We ran r2SCAN on ZnNb$_{4}$Ge [P4/mcc] and found that its interband contribution to ε$_{2}$ at 3 eV is 16 and its interband contribution to ε$_{2}$ at 5 eV is 10.
We ran r2SCAN on ordered PdGe$_{0.5}$Si$_{0.5}$ [P2$_{1}$/m] and found that its interband contribution to ε$_{2}$ at 3 eV is 14 and its interband contribution to ε$_{2}$ at 5 eV is 9.0.
When NiZr$_{3}$C [Cmcm] is calculated with r2SCAN, the interband contribution to ε$_{2}$ at 3 eV is 11 and the interband contribution to ε$_{2}$ at 5 eV is 9.6.
We ran r2SCAN on Co$_{3}$Ti$_{7}$ [P6$_{3}$mc] and found that its interband contribution to ε$_{2}$ at 3 eV is 22 and its interband contribution to ε$_{2}$ at 5 eV is 8.1.
We ran r2SCAN+rVV10 on Y2Se5 [Cmcm] and found that its interband contribution to ε$_{2}$ at 0.5 eV is 25, its interband contribution to ε$_{2}$ at 0.75 eV is 6.7, its interband contribution to ε$_{2}$ at 1 eV is 4.1, its interband contribution to ε$_{2}$ at 1.25 eV is 2.9, its interband contribution to ε$_{2}$ at 1.5 eV is 2.2 and its interband contribution to ε$_{2}$ at 2 eV is 1.6.
We ran r2SCAN on IrPtGe2 [Pmn21] and found that its interband contribution to ε$_{2}$ at 0.5 eV is 1.8, its interband contribution to ε$_{2}$ at 0.75 eV is 5.2, its interband contribution to ε$_{2}$ at 1 eV is 9.1, its interband contribution to ε$_{2}$ at 1.25 eV is 14, its interband contribution to ε$_{2}$ at 1.5 eV is 18 and its interband contribution to ε$_{2}$ at 2 eV is 20.
We ran r2SCAN on Ru$_{2}$CoMo [P4/mmm] and found that its interband contribution to ε$_{2}$ at 3 eV is 30 and its interband contribution to ε$_{2}$ at 5 eV is 8.2.
We ran r2SCAN on BaRh2Sb2 [P4/nmm] and found that its interband contribution to ε$_{2}$ at 3 eV is 5.7 and its interband contribution to ε$_{2}$ at 5 eV is 8.5.
When Zn$_{3}$Au$_{2}$Ba [C2/m] is calculated with r2SCAN, the interband contribution to ε$_{2}$ at 0.5 eV is 89, the interband contribution to ε$_{2}$ at 0.75 eV is 68, the interband contribution to ε$_{2}$ at 1 eV is 45, the interband contribution to ε$_{2}$ at 1.25 eV is 34, the interband contribution to ε$_{2}$ at 1.5 eV is 23 and the interband contribution to ε$_{2}$ at 2 eV is 15.
When pyrite iridium ditelluride is calculated with r2SCAN, the interband contribution to ε$_{2}$ at 0.5 eV is 44, the interband contribution to ε$_{2}$ at 0.75 eV is 21, the interband contribution to ε$_{2}$ at 1 eV is 21, the interband contribution to ε$_{2}$ at 1.25 eV is 14, the interband contribution to ε$_{2}$ at 1.5 eV is 7.2 and the interband contribution to ε$_{2}$ at 2 eV is 8.3.
We ran r2SCAN on RuMn$_{2}$Si [F-43m] and found that its interband contribution to ε$_{2}$ at 3 eV is 17 and its interband contribution to ε$_{2}$ at 5 eV is 11.
When BiPd$_{6}$Sc$_{12}$ [Im-3] is calculated with r2SCAN, the interband contribution to ε$_{2}$ at 0.5 eV is 40, the interband contribution to ε$_{2}$ at 0.75 eV is 54, the interband contribution to ε$_{2}$ at 1 eV is 43, the interband contribution to ε$_{2}$ at 1.25 eV is 33, the interband contribution to ε$_{2}$ at 1.5 eV is 22 and the interband contribution to ε$_{2}$ at 2 eV is 18.